formula  symmetry  system  measured  functional  remark  formation energy from the elements [eV/atom]
InBP2  R3m  -  -  DFT-PBE  -  0.15
TaTi₂HfSi₄  Pmmm  -  -  LAK  doubtful: it includes the strain energy of another functional's geometry  -0.32
Cs2Zn3N2Se  P6/mmm  -  -  DFT-PBE  -  -0.17
La₂PN  P4/mmm  -  -  DFT-PBE  -  -1.19
In₂Sn₂Ni₃  C2/m  -  -  DFT-PBEsol  -  -0.24
lanthanum ditelluride (LaTe₂)  Pa3̄  -  -  PBE+D3(BJ)  -  -1.01
TaGe₂Sb  P3m1  -  -  rSCAN  doubtful: it includes the strain energy of another functional's geometry  0.36
SnGe  P63/mmc  -  -  WC  -  0.15
Hf₅As₅O₂  C2/m  -  -  DFT (r2SCAN)  doubtful: it includes the strain energy of another functional's geometry  -1.51
BiAsS₃  -  two-dimensional (2D) nanosheet  -  PET-OMat-S (machine-learned potential)  -  -0.20
Al₇P₂As₅  R3m  -  -  PET-OMAD-S (machine-learned potential)  -  -0.46
TiPbO₂Se  Pmm2  -  -  MACE-MPA-0 (machine-learned potential)  doubtful: it includes the strain energy of another functional's geometry  -1.76
GaIn₃Se₄  P3m1  -  -  PBE+D3  doubtful: it includes the strain energy of another functional's geometry  -0.53
Ga₄P₃As  Cm  -  -  DFT-PBEsol  -  -0.38
schafarzikite-type NiSb₂O₄  -  -  -  DFT-PBE  not the ground state  -1.15
Al₂B₄N₅Sb  Cm  -  -  DFT (LDA)  doubtful: the cells may differ in a second way, such as a distortion that only some of them made, so their differences needn't come from the stated change  -0.71
HfNbSi2  Pmmm  -  -  DFT-PBEsol  -  -0.47
AuCu5Sn6  P-3m1  -  -  optB88-vdW  doubtful: it includes the strain energy of another functional's geometry  -0.04
TaBiC₂  R3m  -  -  r²SCAN+rVV10  -  0.62
OsSe2  Pnnm  -  OsSe2 (Pa-3): formation enthalpy = -28.7 kcal/mol (298 K)  revTPSS  doubtful: it includes the strain energy of another functional's geometry  -0.12
V₂Be₂GeO₇  P4̄2₁m  -  -  PBE+U  -  -2.49
AlInNa₂  F4̄3m  -  -  PBEsol+D3(BJ)  -  -0.04
Ga₄Se₃S  P3m1  -  -  PBEsol+D3(BJ)  doubtful: it includes the strain energy of another functional's geometry  -0.56
SnC₃  P4̄m2  -  -  rev-vdW-DF2  -  1.55
Ta₄CN  P312  -  -  PBE+rVV10L  doubtful: it includes the strain energy of another functional's geometry  -0.82
GaPtHf₂  Pmmm  -  -  DFT (LDA)  doubtful: it includes the strain energy of another functional's geometry  -0.69
antifluorite magnesium germanide  -  -  formation enthalpy = -27.53 kcal/mol (298 K)  PET-MAD-S 1.6 (machine-learned potential)  -  -0.36
Hf₂CaO₅  Cmcm  -  -  SevenNet-l3i5 (machine-learned potential)  -  -3.44
Fe3Ni5Zn2  P4/mmm  -  -  DFT-PBE  -  -0.12
hafnium germanate (HfGeO₄)  Pnc2  -  -  LAK  doubtful: it includes the strain energy of another functional's geometry  -2.85
TlCN2  P63/mmc  -  -  optB88-vdW  doubtful: it includes the strain energy of another functional's geometry  0.30
MoSSe  P3̄m1  -  -  r²SCAN+rVV10  doubtful: it includes the strain energy of another functional's geometry  -0.89